{"compound": "SnGeSi2O8", "space_group": "P1", "method": "r2SCAN", "crystal density [g/cc]": 3.328, "average nearest-neighbor distance [Å]": 1.650, "length of lattice vector a [Å]": 4.946, "b lattice parameter [Å]": 5.228, "cell length c [Å]": 8.563, "average nearest-neighbor distance around Ge (CN = 4) [Å]": 1.735}
{"compound": "ordered TiMoS2.5Te1.5", "space_group": "P3m1", "system": "Vac_S⁰ (site 3 of 5), supercell of 36 atoms", "method": "r²SCAN+rVV10", "mean outward NN displacement Δr around the defect [Å]": 0.838, "largest host-atom relaxation distance [Å]": 2.210}
{"compound": "MgSnFeF6", "space_group": "C2", "method": "r2SCAN", "magnetic moment [Bohr magnetons per atom]": 0.44}
{"compound": "Fe5Si", "space_group": "P-3m1", "system": "Sn_Si, 1/6 substitution", "method": "GAM", "remark": "doubtful: it includes the strain energy of another functional's geometry", "substitutional energy [eV]": 2.29}
{"compound": "Cu6InSn", "space_group": "P-6m2", "method": "r2SCAN", "D(E) averaged from about 0.4 eV below to about 0.4 eV above EF [states/eV per atom]": 0.280}
{"compound": "Cd2Sr", "space_group": "Imma", "method": "LDA", "D(E) averaged from about 0.2 eV below to about 0.2 eV above EF [states/eV per atom]": 0.700}
{"compound": "Mg2Zr4CN", "space_group": "P-3m1", "system": "neutral N-on-C antisite, 32-atom cell, from the pure elements", "method": "r2SCAN", "defect formation energy [eV]": -1.89}
{"compound": "NpN", "space_group": "Fm-3m", "system": "(001) surface, 19.2 Å film", "method": "PBEsol", "surface energy per unit area [J m-2]": 1.66}
{"compound": "As2LaMgNi2", "space_group": "P-3m1", "method": "PBEsol", "elastic modulus C33 [GPa]": 148.8, "elastic modulus C44 [GPa]": 56.55, "ν_VRH": 0.286, "speed of sound (longitudinal, polycrystalline) [km s⁻¹]": 5.154, "transverse acoustic velocity vT in polycrystalline form [km s⁻¹]": 2.823, "Debye temperature from elastic constants [K]": 365.3}
{"compound": "Sr2Mn2OSe2F2", "space_group": "I4/mmm", "system": "As substituting for Se, 1 in 8", "method": "B1WC", "calculated largest energy gap near the Fermi level [eV]": 1.753, "calculated occupied-unoccupied gap [eV]": 0.000}
{"compound": "C3TaVW(11-20) surface", "space_group": "P3m1", "system": "film thickness 4.6 Å", "method": "SG4", "remark": "doubtful: it includes the strain energy of another functional's geometry", "surface energy per unit area [J m-2]": 3.35}
{"compound": "Ca2Rh(1 0 1) surface", "space_group": "I4/mcm", "system": "film thickness 11.5 Å", "method": "optB86b-vdW", "D(E) averaged from about 0.2 eV below to about 0.2 eV above EF [states/eV per atom]": 0.633}